Relaxed structures from a DFT study of the aqueous cleavage of the Zr-O bond of Zr(OH)3-OZr(OH)3 (a cluster model of ZrO2) by H3PO4; no further explicit waters

They can include metastable forms and fragments. Learned potentials proposed many of the starting structures.

The products' complex (9 H, 11 O, 1 P and 2 Zr atoms, singlet), relaxed in B3LYP-D4 in a continuum of water:
23
pbc="F F F"
O -1.811 1.913 3.355
Zr -1.067 0.962 1.8
O -2.082 1.237 0.141
O -1.047 -1.043 2.075
O 0.817 1.508 1.343
Zr 0.909 -1.403 -1.264
O 1.106 -2.746 -2.681
O -0.903 -2.128 -0.249
O 2.009 -1.756 0.316
O 0.962 2.411 -1.122
P 0.847 1.261 -2.205
O -0.324 0.298 -1.78
O 2.031 0.255 -1.988
O 0.742 1.878 -3.551
H -2.62 2.441 3.427
H 1.438 1.932 1.955
H -1.403 -1.521 2.838
H 1.66 -3.541 -2.648
H -1.02 -1.782 0.705
H 2.174 -1.176 1.075
H 0.952 2.085 -0.166
H -1.615 0.941 -0.675
H -1.758 -2.025 -0.699

An intermediate (9 H, 11 O, 1 P and 2 Zr atoms, singlet), relaxed in B3LYP-D4 in a continuum of water:
23
pbc="F F F"
O 0.88 -3.877 -1.592
Zr 0.955 -2.195 -0.552
O 0.317 -2.393 1.356
O 2.667 -1.135 -0.593
O -0.406 -0.949 -1.188
Zr -1.133 0.725 -0.419
O -2.746 1.01 -1.533
O -1.599 -0.561 1.365
O -2.151 2.29 0.941
O 2.615 1.492 -0.706
P 1.269 2.22 -0.276
O 0.574 1.366 0.826
O 0.202 2.036 -1.421
O 1.592 3.636 0.05
H 1.551 -4.572 -1.66
H -1.795 2.489 1.823
H 3.564 -1.498 -0.639
H -3.38 1.728 -1.664
H -1.746 -0.125 2.22
H -3.117 2.36 1.005
H 2.608 0.483 -0.68
H 0.211 -3.233 1.827
H -0.931 -1.299 1.511

An intermediate (9 H, 11 O, 1 P and 2 Zr atoms, singlet), relaxed in B3LYP-D4 in a continuum of water:
23
pbc="F F F"
O -0.322 -1.432 -1.546
Zr -1.181 -1.703 0.283
O 0.356 -2.14 1.505
O -2.663 -3.002 0.32
O -1.644 0.141 0.707
Zr -0.632 1.835 0.486
O -0.432 2.418 2.377
O -1.544 3.495 -0.152
O -0.785 1.25 -1.796
O 2.159 -0.497 -1.317
P 2.494 0.359 -0.025
O 1.355 1.383 0.167
O 2.47 -0.629 1.211
O 3.844 0.958 -0.159
H -0.421 -2.049 -2.287
H -0.615 0.282 -1.916
H -3.603 -2.897 0.528
H -0.062 1.979 3.156
H 1.646 -1.206 1.33
H -0.193 1.711 -2.41
H 1.228 -0.867 -1.393
H 0.524 -2.988 1.944
H -1.981 3.598 -1.01

An intermediate (9 H, 11 O, 1 P and 2 Zr atoms, singlet), relaxed in B3LYP-D4 in a continuum of water:
23
pbc="F F F"
O 1.794 -2.211 -0.456
Zr 2.207 -0.264 -0.55
O 2.827 0.405 1.196
O 3.459 0.136 -2
O 0.379 0.636 -0.878
Zr -1.231 0.824 0.678
O -1.774 2.398 -0.868
O -2.817 1.53 1.623
O 0.208 1.463 1.882
O -1.049 -1.166 1.476
P -1.825 -1.934 0.35
O -0.79 -2.889 -0.394
O -2.978 -2.771 0.784
O -2.178 -0.723 -0.567
H 2.198 -2.823 0.179
H 3.646 0.87 1.423
H 3.839 -0.417 -2.699
H -1.147 2.755 -1.517
H -3.686 1.879 1.381
H 1.146 1.191 1.866
H 0.038 0.583 -1.787
H 0.157 -2.567 -0.445
H -2.423 3.094 -0.675

An intermediate (9 H, 11 O, 1 P and 2 Zr atoms, singlet), relaxed in B3LYP-D4 in a continuum of water:
23
pbc="F F F"
O 1.357 -1.772 0.255
Zr 1.058 -0.406 1.699
O -1.138 -0.999 1.667
O 2.791 0.462 1.81
O 0.11 1.337 0.814
Zr -0.657 1.557 -1.162
O -2.14 2.837 -1.331
O 1.042 -1.192 3.532
O 0.898 2.459 -1.937
O -1.83 -0.264 -0.728
P -1.402 -1.073 -2.007
O -0.485 -2.279 -1.543
O -2.5 -1.607 -2.851
O -0.505 0.035 -2.662
H 2.239 -1.923 -0.119
H -1.366 -1.915 1.89
H 3.553 1.051 1.8
H -2.164 3.716 -1.74
H 0.28 -1.641 3.927
H 1.724 2.308 -2.416
H 0.445 2.167 1.197
H 0.23 -2.058 -0.863
H -1.539 -0.8 0.768

An intermediate (9 H, 11 O, 1 P and 2 Zr atoms, singlet), relaxed in B3LYP-D4 in a continuum of water:
23
pbc="F F F"
O -2.241 -0.734 -1.824
Zr -1.147 -1.797 -0.536
O 0.748 -1.594 -1.106
O -1.768 -3.636 -0.285
O -0.989 -0.762 1.226
Zr 0.676 0.771 1.597
O 1.926 -0.788 1.295
O 2.008 2.163 1.869
O -0.211 0.86 3.396
O -1.277 1.662 -2.361
P 0.099 1.917 -1.613
O -0.146 1.597 -0.125
O 1.131 0.839 -2.16
O 0.585 3.283 -1.924
H -3.042 -1.021 -2.288
H -1.345 -1.154 2.041
H -1.298 -4.483 -0.264
H 2.884 -0.665 1.357
H 0.99 -0.094 -1.817
H 0.121 1.453 4.086
H -1.689 0.76 -2.183
H 1.36 -1.47 -0.338
H 2.626 2.895 1.956

An intermediate (9 H, 11 O, 1 P and 2 Zr atoms, singlet), relaxed in B3LYP-D4 in a continuum of water:
23
pbc="F F F"
O -2.273 -1.388 -3.33
Zr -0.952 -0.913 -1.938
O -0.893 -2.195 -0.372
O 0.954 -0.834 -2.566
O -1.231 0.736 -0.925
Zr -0.953 1.293 0.951
O -2.301 0.431 2.096
O 0.826 2.039 2.038
O -1.596 3.153 0.912
O 2.679 0.267 1.953
P 2.118 -0.683 0.93
O 2.39 -0.018 -0.49
O 2.476 -2.126 0.964
O 0.481 -0.561 1.114
H -3.103 -0.965 -3.593
H -0.737 -3.149 -0.431
H 1.358 -1.287 -3.32
H -2.637 -0.471 1.978
H 1.101 2.964 1.94
H -1.272 4.012 0.609
H 1.655 1.448 2.084
H 1.919 -0.413 -1.284
H -0.01 -1.34 0.68

The reactants' complex (9 H, 11 O, 1 P and 2 Zr atoms, singlet), relaxed in B3LYP-D4 in a continuum of water:
23
pbc="F F F"
O -0.971 -2.182 -0.44
Zr -1.003 -0.681 -1.79
O 0.957 -0.298 -2.075
O -1.969 -1.095 -3.456
O -1.702 0.855 -0.807
Zr -1.206 1.838 0.832
O -1.367 0.596 2.371
O 0.779 2.181 0.648
O -2.309 3.443 1.184
O 2.296 0.342 1.64
P 2.058 -1.173 1.298
O 2.377 -1.416 -0.222
O 2.915 -2.027 2.151
O 0.513 -1.42 1.503
H -1.077 -3.127 -0.623
H 1.406 -0.272 -2.934
H -2.735 -0.671 -3.869
H -0.778 -0.184 2.32
H 1.211 3.048 0.674
H -2.88 3.94 0.581
H 1.69 1.045 1.214
H 1.833 -0.929 -0.933
H -0.037 -1.812 0.733
